DFT results

crystal & case & theory & remark & result \\
\hline
2H-AlN & Be$_{Al}$–S$_{N}$ complex, q = 0 & r2SCAN & such values missed their lab check & initial-state N 1s binding-energy shift from the perfect crystal (mean over 3 atoms 2.2 Å from the defect's centre) -0.39 eV; initial-state N 1s binding-energy shift from the perfect crystal (one atom 3.0 Å from the defect's centre) -0.12 eV; initial-state N 1s binding-energy shift from the perfect crystal (one atom 5.4 Å from the defect's centre) 0.24 eV \\
hexagonal BN & Mg$_{B}$–Vac$_{B}$ complex, using measured cell parameters, net charge -2 & r2SCAN & such values missed their lab check & initial-state N 1s binding-energy shift from the perfect crystal (one atom 1.3 Å from the defect's centre) -2.84 eV; initial-state N 1s binding-energy shift from the perfect crystal (one atom 1.7 Å from the defect's centre) -1.53 eV; initial-state N 1s binding-energy shift from the perfect crystal (one atom 2.3 Å from the defect's centre, the lower in value of 2 sorts there) -3.73 eV; initial-state N 1s binding-energy shift from the perfect crystal (one atom 2.3 Å from the defect's centre, the higher in value of 2 sorts there) -0.24 eV; initial-state N 1s binding-energy shift from the perfect crystal (one atom 2.9 Å from the defect's centre) -1.18 eV; initial-state N 1s binding-energy shift from the perfect crystal (one atom 3.1 Å from the defect's centre) -1.97 eV \\